Within r²SCAN, a vacancy of B in h-BN [P63/mmc] (at the measured lattice, charge -3) (remark: such values missed their lab check, which had only other elements) is found to have an initial-state B 1s binding-energy shift from the perfect crystal (mean over 2 atoms 2.5 Å from the defect's centre, the lower in value of 2 sorts there) of -2.25 eV, an initial-state B 1s binding-energy shift from the perfect crystal (mean over 2 atoms 2.5 Å from the defect's centre, the higher in value of 2 sorts there) of -2.09 eV, an initial-state B 1s binding-energy shift from the perfect crystal (mean over 2 atoms 2.6 Å from the defect's centre) of -2.29 eV, an initial-state B 1s binding-energy shift from the perfect crystal (one atom 2.8 Å from the defect's centre) of -2.02 eV, an initial-state B 1s binding-energy shift from the perfect crystal (mean over 2 atoms 2.9 Å from the defect's centre) of -2.51 eV and an initial-state B 1s binding-energy shift from the perfect crystal (one atom 3.4 Å from the defect's centre) of -2.82 eV.